r2SCAN+rVV10 gives triclinic NbSe (space group P-1, triclinic) (spin polarization neglected) a formation enthalpy of -0.87 eV per atom.
r2SCAN meta-GGA predicts that MgCdSi (space group Pm) has a formation enthalpy of -0.03 eV per atom.
r2SCAN+rVV10 predicts that Y3BiO6 (space group R-3m) has a formation enthalpy of -3.12 eV per atom.
r2SCAN meta-GGA predicts that Co3PdCu4Be2 (space group P4/mmm) has a formation enthalpy of -0.04 eV per atom.